Calculations on the (11-24) surface of Sr3(BO3)P in P63/mmc with r2SCAN yield a surface energy of 0.90 J/m².
With r2SCAN, we obtain for the AlPo6Y3(131) surface in Cmc2_1, #36 a surface energy of 0.39 J/m².
Calculations on the intermetallic Rh3InBi2(11-22) surface in P6_3/mcm, #193 with r2SCAN+rVV10 yield a surface energy of 1.01 J/m².
With r2SCAN, we obtain for a (010)-oriented surface of lanthanum erbium scandium oxide (LaErSc2O6) in Pmc2_1, #26 a surface energy of 1.34 J/m².